{"compound": "CaIn2P2", "space_group": "P63/mmc", "system": "gap: HSE06, wavelength: 589, thickness: 500", "method": "r²SCAN with independent particles and HSE06's gap", "electronic permittivity by independent particles": 10.04}
{"compound": "cubic Ca₂Al₃O₆", "space_group": "I4̄3m", "method": "r²SCAN with independent particles and HSE06's gap", "electronic permittivity by independent particles": 3.76, "spread of the onset of absorption between polarisations [eV]": 0.00, "limiting solar efficiency of a film 500 nm thick [%]": 19.1, "absorption coefficient at 589 nm [per μm]": 47.91}
{"compound": "hexagonal Cs₂SrP₆", "space_group": "P6/m", "method": "r²SCAN+rVV10 with independent particles and HSE06's gap", "electronic permittivity by independent particles": 6.69, "spread of the onset of absorption between polarisations [eV]": 0.70, "limiting solar efficiency of a film 500 nm thick [%]": 15.0, "absorption coefficient at 589 nm [per μm]": 1.01}
{"compound": "orthorhombic GaTeI", "space_group": "Pnnm", "system": "gap: own, wavelength: 589, thickness: 500", "method": "r²SCAN+rVV10 with independent particles and r²SCAN+rVV10's gap", "electronic permittivity by independent particles": 7.46}
{"compound": "tetragonal Li₂BaGeSe₄", "space_group": "I4̄2m", "method": "r²SCAN+rVV10 with independent particles and HSE06's gap", "electronic permittivity by independent particles": 5.36, "spread of the onset of absorption between polarisations [eV]": 0.16, "limiting solar efficiency of a film 500 nm thick [%]": 2.4, "absorption coefficient at 589 nm [per μm]": 0.00}
{"compound": "triclinic NbOBr₂ (niobium oxide dibromide)", "space_group": "P1̄", "method": "an independent-particle absorption spectrum (r²SCAN, shifted to HSE06's gap)", "electronic permittivity by independent particles": 5.73, "long-wave birefringence by independent particles": 0.414, "long-wave refractive index by independent particles": 2.39, "computed height of the onset of absorption above the band gap [eV]": 0.32}
{"compound": "monoclinic lanthanum disulfide", "method": "r²SCAN+rVV10 with independent particles and HSE06's gap", "electronic permittivity by independent particles": 7.52, "spread of the onset of absorption between polarisations [eV]": 0.06, "limiting solar efficiency of a film 500 nm thick [%]": 4.0, "absorption coefficient at 589 nm [per μm]": 0.02}
{"compound": "orthorhombic ZnTe₂O₅", "space_group": "Pbcn", "method": "r²SCAN with independent particles and HSE06's gap", "electronic permittivity by independent particles": 4.52, "Abbe number": 19.0, "spread of the onset of absorption between polarisations [eV]": 0.22, "absorption coefficient at 589 nm [per μm]": 0.00}